Simulation summary

| Formula | Method | Work of separation [J/m²] | Shortest distance across [Å] | Interface dipole [eV] |
|---|---|---|---|---|
| orthorhombic Ca2Si (011) with an orthorhombic YAlO3 (001) overlayer, coincidence cell 2 | r2SCAN+rVV10 | 1.29 | 2.16 | 0.131 |